Computed values

GFN1-xTB (tight binding) run on In6P5As in C222 finished: G_VRH = 23.30 GPa, Young's modulus (Voigt–Reuss–Hill average) = 62.46 GPa
PET-MAD-S 1.6+D3(BJ) (machine-learned potential) run on BiSbI6 in R3 finished: G_VRH = 7.19 GPa, Young's modulus (Voigt–Reuss–Hill average) = 17.85 GPa, ω_max(Γ) of the simulation cell = 154.1 cm⁻¹, mixing enthalpy with respect to R-3 BiI3 and R-3 SbI3 = -0.603 meV atom⁻¹, ν_VRH = 0.241
PET-MAD-S 1.6 (machine-learned potential) run on ZrTiGe2Si2 in C2 finished: G_VRH = 76.82 GPa, Young's modulus (Voigt–Reuss–Hill average) = 187.2 GPa, ν_VRH = 0.219, polycrystalline P-wave velocity = 6.066 km s⁻¹, vt (polycrystal) = 3.640 km s⁻¹, Debye temperature ΘD from the average sound velocity = 473.3 K
MACE-MPA-0 (machine-learned potential) run on Mn12Si3Ge in Pm-3m finished: G_VRH = 79.98 GPa, Young's modulus (Voigt–Reuss–Hill average) = 203.4 GPa, ω_max(Γ) of the simulation cell = 317.8 cm⁻¹, mixing enthalpy with respect to Fm-3m Mn3Si and Fm-3m Mn3Ge = 4.126 meV atom⁻¹
MACE-MPA-0 (machine-learned potential) run on MgZnBiSbN4 in I-4m2 finished: G_VRH = 51.60 GPa, Young's modulus (Voigt–Reuss–Hill average) = 137.9 GPa, elastic constant C11 = 205.2 GPa, elastic constant C12 = 148.4 GPa, elastic constant C13 = 105.8 GPa, elastic constant C33 = 161.3 GPa
SevenNet-l3i5 (machine-learned potential) run on AlScO3 (aluminum scandium oxide) in R32 finished: G_VRH = 95.68 GPa, Young's modulus (Voigt–Reuss–Hill average) = 246.8 GPa, elastic constant C11 = 351.8 GPa, elastic constant C12 = 154.0 GPa, elastic constant C13 = 117.2 GPa, elastic constant C33 = 295.7 GPa [experiment: AlScO3 (perovskite, Pnma): shear modulus = 140 GPa (isotropic aggregate)]
Stillinger-Weber (force field) run on Cd4TeSSe2 in Cm finished: G_VRH = 29.09 GPa, Young's modulus (Voigt–Reuss–Hill average) = 73.50 GPa, ω_max(Γ) of the simulation cell = 347.7 cm⁻¹, mixing enthalpy with respect to Cm Cd2SSe and Cm Cd2TeSe = 14.03 meV atom⁻¹, ν_VRH = 0.264, polycrystalline P-wave velocity = 4.020 km s⁻¹
SevenNet-0 (machine-learned potential) run on Al4PAs2Sb in R3m finished: G_VRH = 26.34 GPa, Young's modulus (Voigt–Reuss–Hill average) = 69.64 GPa, elastic constant C11 = 107.4 GPa, elastic constant C12 = 46.47 GPa, elastic constant C13 = 41.23 GPa, elastic constant C33 = 114.5 GPa